Calculated properties

[r2SCAN+rVV10] CdO3Pb in R-3: net magnetization = 0.00 μB/atom
[r2SCAN+rVV10] chalcopyrite silver gallium diselenide: net magnetization = 0.00 μB/atom
[HSE06+D3] TlOCl in Pmmn: net magnetization = 0.00 μB/atom
[r2SCAN+rVV10] LaNaO4V in P4/nmm: net magnetization = 0.00 μB/atom
[r2SCAN+rVV10] Au6Br2S in Pmm2: net magnetization = 0.00 μB/atom
[DFT (r2SCAN)] Al2BaZn6 in R-3m: net magnetization = 0.00 μB/atom
[DFT (r2SCAN)] MnFeGe4 in P4/nbm: net magnetization = 0.68 μB/atom
[r2SCAN+rVV10] Cs2SrTa2O7 in Cmmm: net magnetization = 0.00 μB/atom
[r2SCAN+rVV10] NaAuS in Fddd: net magnetization = 0.00 μB/atom
[DFT (r2SCAN)] AuCd in P31m: net magnetization = 0.00 μB/atom
[DFT (r2SCAN)] Co3Ge in Pm-3m: net magnetization = 1.20 μB/atom
[r2SCAN+U] F4MnNi in I4/mcm: net magnetization = 0.50 μB/atom
[DFT-PBE] NbRb3Se4 in P-421c: net magnetization = 0.00 μB/atom
[DFT (r2SCAN)] TlCuS in P4/nmm: net magnetization = 0.00 μB/atom
[r2SCAN+U] AgCoF4 in Cmmm: net magnetization = 0.00 μB/atom
[r2SCAN+U+rVV10] WMoCl6 in C2: net magnetization = 0.00 μB/atom
[DFT (r2SCAN)] LiOs2Ir2 in P63/mmc: net magnetization = 0.00 μB/atom
[DFT (r2SCAN)] Y2BiAlO6 in Cmc21: net magnetization = 0.00 μB/atom
[r2SCAN+rVV10] YbIBr in P3m1: net magnetization = 0.00 μB/atom
[DFT (r2SCAN)] Li4SmHg3 in Cmcm (remark: 4f moments left out): net magnetization = 0.00 μB/atom
[DFT (r2SCAN)] Ruddlesden–Popper O7Sr3Zr2 in Cmc21: net magnetization = 0.00 μB/atom
[DFT-PBE] Heusler Co2MnSi in Fm-3m: net magnetization = 1.25 μB/atom; vs measured: saturation moment per atom = 1.23 μB (L2_1 Heusler)
[DFT (r2SCAN)] Ga4Hf3Ta2 in P63/mcm: net magnetization = 0.00 μB/atom
[DFT-PBE] LiSb in P21/c: net magnetization = 0.00 μB/atom